DFT results

With r2SCAN+rVV10 with HSE06 band edges, we obtain for orthorhombic Pd7Se4(100)/cubic ZnS(100) (remark: this method failed a lab check: a barrier's change between two metals on one substrate) an electron Schottky barrier of 2.01 eV and a hole Schottky barrier of 1.40 eV.

With r2SCAN+rVV10 with HSE06 band edges, we obtain for tetragonal TaO2(100)/antifluorite K2Te(111) (remark: this method failed a lab check: a barrier's change between two metals on one substrate) an electron Schottky barrier of 0.798 eV and a hole Schottky barrier of 1.98 eV.